Computed values

- ordered InAs$_{0.5}$P$_{0.5}$ (#115), -1.2% (001) biaxial strain: DFT-PBEsol lowest zone-centre optic mode frequency (negative when imaginary) 53.89 cm^-1
- LiReO$_{4}$ (#227): DFT-PBE (remark: doubtful) m$_{e}$* 3.67 mₑ
- TiW (#65), under uniaxial strain of -1.5% in the [010] direction: EAM (force field) lowest zone-centre optic mode frequency (negative when imaginary) 108.6 cm^-1
- WNbIr$_{2}$O$_{8}$ (#47): MACE-MPA-0 (machine-learned potential) lowest zone-centre optic mode frequency (negative when imaginary) -140.5 cm^-1